Calculated properties

Zn4SeS3 (space group #215), point defect Fe(i), ordered phase of the alloy
functional: DD-RSH-CAM
nearest-neighbor Fe-S distance (charge state +2): 2.35 Å
nearest-neighbor Fe-S distance (charge state +1): 2.41 Å
nearest-neighbor Fe-S distance (charge state -1): 2.39 Å